Simulation summary

With DFT-HSE06, we obtain for Mg2Cr2O7(110) (space group C2/m) (14.8 Å thick film) an electron affinity χ of 4.48 eV.
With PBEsol+D3, we obtain for a neutral Te vacancy (site 1 of 2) in Ag2SnSiTe4 (space group Fmm2) (32-atom cell, from the pure elements) (remark: doubtful: it includes the strain energy of another functional's geometry) an E_form of 1.16 eV.
Experimentally, Al2Te3 (phase not stated) has a band gap of 2.5 eV. Calculations on Al2Te3 (space group Cc) with LAK yield a calculated E_gap of 1.97 eV.
Calculations on TiMo8(010) (space group C2/m) (8.8 Å thick film) with DFT-r2SCAN yield an average nearest-neighbor distance ⟨d_NN⟩ of 2.638 angstrom, a slab thickness between the outermost nuclei of 6.711 angstrom and a min. internuclear distance of 2.600 angstrom.